Formula	Case	Theory	Remark	Result
Al(CH3)3 adsorbed on Al-terminated θ-CuAl2(001) precovered with 2.2 dmap per nm²	1.83 nm² cell, dmap: 1-dimethylamino-2-propoxide	optB88-vdW//rev-vdW-DF2	the same calculation in rev-vdW-DF2 missed its lab check on clean surfaces; the surface itself rearranges	chemisorption or physisorption energy (negative if bound) -1.28 eV
EtNH2 adsorbed on α-cristobalite SiO2(101) with 2.4 OSiMe3 and 2.4 OH per nm²	coverage 0.61 per nm², intact	rev-vdW-DF2//r2SCAN+rVV10	not checked against measurements; distant slab atoms move, so it may depend on the cell's size; one of several forms of this termination	E_slab+ads − E_slab − E_ads,free -0.83 eV
Hf(NEtMe)4 adsorbed on 4H-SiC(0001), with one OH on each top Si atom	coverage 0.56 per nm², intact	ωB97M-V//r2SCAN+rVV10	not checked against measurements; an idealized termination	E_slab+ads − E_slab − E_ads,free -0.88 eV
Mo(C6H6)2 adsorbed on Si(100)-(2×1), with one OH and one H on each dimer, and every OH on the same side of the row	coverage 0.85 per nm², intact	RPBE-D3//r2SCAN+rVV10	not checked against measurements; the gap nearly closes, so it's sensitive to the cell and method	E_slab+ads − E_slab − E_ads,free -0.66 eV
MoO2Cl2 adsorbed on Si0.5Ge0.5(100)-(2×1), with one H on each dimer atom	coverage 0.82 per nm², intact	ωB97M-V//r2SCAN+rVV10	not checked against measurements; one random arrangement of the alloy; at best metastable, as a reacted form is lower in r2SCAN+rVV10	E_slab+ads − E_slab − E_ads,free -0.52 eV
Hf(NMe2)4 adsorbed on hydroxylated monoclinic HfO2(001), with 7.6 bridging OH per nm²	coverage 0.95 per nm², intact	r2SCAN+rVV10	not checked against measurements; at best metastable, as a reacted form is lower in r2SCAN+rVV10	E_slab+ads − E_slab − E_ads,free -2.41 eV
Ti(N(CH3)2)4 adsorbed on Si-terminated C54-TiSi2(111) precovered with 8.8 Cl per nm²	1.82 nm² cell	optB88-vdW//rev-vdW-DF2	the same calculation in rev-vdW-DF2 missed its lab check on clean surfaces; the surface itself rearranges; an adsorbed state may be short-lived; only a state on top of the layer, and a chemisorbed one may have been missed; may include a further rebuilding of the surface	chemisorption or physisorption energy (negative if bound) -1.09 eV
SiMe3(OMe) adsorbed on bare Ru(0001)	coverage 0.99 per nm², intact	rev-vdW-DF2	the same calculation in r2SCAN+rVV10 missed its lab check	E_slab+ads − E_slab − E_ads,free -0.77 eV
AlMe2Cl adsorbed on fluorinated bixbyite In2O3(111), with 3.4 bridging F per nm²	coverage 0.56 per nm², intact	RPA+rSE@PBEsol//r2SCAN+rVV10	not checked against measurements; counts from the monomer, though the vapour can be largely dimers; at best metastable, as a reacted form is lower in r2SCAN+rVV10	E_slab+ads − E_slab − E_ads,free -2.26 eV
C2H2 adsorbed on Si-terminated MnP-type RhSi(011) (axes b < a < c)	-	optB88-vdW//rev-vdW-DF2	the same calculation in rev-vdW-DF2 missed its lab check	chemisorption or physisorption energy (negative if bound) -2.14 eV; energy of formation from CH4(g) and H2(g) 2.29 eV
WF6 adsorbate on a fluorinated m-ZrO2(-111) slab, 18.0 F atoms/nm²	coverage 0.75 per nm², intact	HSE06-D3//r2SCAN+rVV10	not checked against measurements; the surface is metastable, as it has a lower form	E_slab+ads − E_slab − E_ads,free -0.53 eV
MoBr3 adsorbed on Mo(110) with an Br precoverage of 5.3 nm⁻²	1.12 nm² cell	r2SCAN+rVV10//rev-vdW-DF2	the same calculation in rev-vdW-DF2 missed its lab check on clean surfaces	chemisorption or physisorption energy (negative if bound) -4.05 eV
phenol adsorbed on hydroxylated anatase TiO2(001), with 4.7 terminal OH per nm²	coverage 0.78 per nm², intact	rev-vdW-DF2//r2SCAN+rVV10	not checked against measurements; the real surface's reconstruction is left out	E_slab+ads − E_slab − E_ads,free -0.86 eV
SiH4 on clean GaAs(110)	coverage 0.74 per nm², intact	r2SCAN+rVV10	this method missed its lab check	E_slab+ads − E_slab − E_ads,free -0.35 eV
tricarbonyl(1,3-cyclohexadiene)ruthenium adsorbed on bare TiN(100)	coverage 0.86 per nm², intact	rev-vdW-DF2	the same calculation in r2SCAN+rVV10 missed its lab check	E_slab+ads − E_slab − E_ads,free -1.11 eV
atomic O adsorbed on hydroxylated wurtzite ZnO(10-10), with 3.0 terminal OH, 3.0 bridging OH and 3.0 H2O per nm²	coverage 0.75 per nm²	r2SCAN+rVV10	not checked against measurements; at best metastable, as a reacted form is lower in r2SCAN+rVV10; a bond of the surface opens	E_slab+ads − E_slab − E_ads,free -1.80 eV; adsorption energy using one-half the total energy of free O2 as the zero 1.04 eV
hydroxylated α-Al2O3(0001) (15.3 bridging OH per nm²) with adsorbed CO	coverage 0.73 per nm², intact	rev-vdW-DF2//r2SCAN+rVV10	not checked against measurements	E_slab+ads − E_slab − E_ads,free -0.20 eV
O3/Rh(111) with 1.9 EtCp nm⁻² preadsorbed	1.57 nm² cell	r2SCAN+rVV10//rev-vdW-DF2	the same calculation in rev-vdW-DF2 missed its lab check on clean surfaces; the energy of spin polarization is rev-vdW-DF2's; includes a transfer of charge that depends on the cell, and is probably overstated; an adsorbed state may be short-lived; only a state on top of the layer, and a chemisorbed one may have been missed; it may split as it lands; the slab's lower magnetic state isn't used	chemisorption or physisorption energy (negative if bound) -0.92 eV
CF3COOH adsorbed on Co(0001), with a full layer of H in fcc hollows	coverage 1.19 per nm², intact	r2SCAN+rVV10	not checked against measurements; at best metastable, as a reacted form is lower in r2SCAN+rVV10	E_slab+ads − E_slab − E_ads,free -0.39 eV
atomic Cl adsorbed on β-Si3N4(0001) with 6.0 Cl and 6.0 NH per nm²	coverage 0.67 per nm²	r2SCAN+rVV10	not checked against measurements	E_slab+ads − E_slab − E_ads,free -0.37 eV; adsorption energy using one-half the total energy of free Cl2 as the zero 0.94 eV
WOCl4 on clean Cu(111)	coverage 1.14 per nm², intact	rev-vdW-DF2	the same calculation in r2SCAN+rVV10 missed its lab check; partly dissociated, with a bond stretched by over 18%	E_slab+ads − E_slab − E_ads,free -1.60 eV
acetic acid/Ni(111) adsorption system with a clean substrate surface	coverage 1.20 per nm², intact	r2SCAN+rVV10	this method missed its lab check	E_slab+ads − E_slab − E_ads,free -0.91 eV
CH3Br adsorbed on Si-terminated TaSi2(10-12)	-	rev-vdW-DF2	this method missed its lab check	chemisorption or physisorption energy (negative if bound) -0.44 eV; formation energy relative to CH4(g), HBr(g) and H2(g) 0.32 eV
substrate-free MoS2 monolayer with sulfur vacancies on 1/16 of its top-face S sites and adsorbed CH4	coverage 0.72 per nm², intact	r2SCAN+rVV10	not checked against measurements	E_slab+ads − E_slab − E_ads,free -0.17 eV
Ru(EtCp)2 adsorbed on Al-terminated RuAl(100) precovered with 1.2 (EtCp) per nm²	1.61 nm² cell	r2SCAN+rVV10//rev-vdW-DF2	the same calculation in rev-vdW-DF2 missed its lab check on clean surfaces; the search may have missed a lower arrangement of the layer	chemisorption or physisorption energy (negative if bound) -0.73 eV; adsorption energy penalty vs. the clean surface (positive = weaker binding) 0.06 eV
OH on bare tetragonal rutile SnO2(110)	coverage 0.78 per nm², intact	RPBE-D3//r2SCAN+rVV10	not checked against measurements; depends on the slab's thickness	E_slab+ads − E_slab − E_ads,free -1.52 eV
SiCl3CH3 adsorbed on Si-terminated tetragonal MoSi2(112)	-	rev-vdW-DF2	this method missed its lab check	chemisorption or physisorption energy (negative if bound) -0.44 eV; formation energy ΔE_f with respect to gaseous CH4, SiH4, HCl and H2 -2.82 eV
WO2Br adsorbed on W(110)	-	RPBE//rev-vdW-DF2	the same calculation in rev-vdW-DF2 missed its lab check	chemisorption or physisorption energy (negative if bound) -3.95 eV; energy of formation from W(s), HBr(g), H2O(g) and H2(g) -2.66 eV
MoBr3 adsorbed on the Si-terminated Mo3Si(110) surface	-	rev-vdW-DF2	this method missed its lab check	chemisorption or physisorption energy (negative if bound) -4.62 eV; E_f [reference phases: Mo(s), HBr(g), H2(g)] -3.75 eV
pyridine* on clean Ta(110)	coverage 0.81 per nm², intact	vdW-DF2	the same calculation in r2SCAN+rVV10 missed its lab check	E_slab+ads − E_slab − E_ads,free -1.55 eV
atomic Cl adsorbed on Si-terminated CoSi2(111) precovered with 5.4 SiCl per nm²	1.12 nm² cell	rev-vdW-DF2	this method missed its lab check on clean surfaces	chemisorption or physisorption energy (negative if bound) -3.04 eV; adsorption energy penalty vs. the clean surface (positive = weaker binding) 0.18 eV
atomic F adsorbate on the Mo5Si3(110) surface with Si termination	-	RPBE//rev-vdW-DF2	the same calculation in rev-vdW-DF2 missed its lab check	chemisorption or physisorption energy (negative if bound) -4.62 eV; energy of formation from HF(g) and H2(g) -0.94 eV